Calculations on hexagonal magnesium iron germanide MgFe6Ge6 in P6/mmm with DFT-r2SCAN yield a formation energy of -0.1 eV per atom.

With r2SCAN+rVV10, we obtain for La3ONTe2 in Pnma a formation energy of -2.4 eV per atom.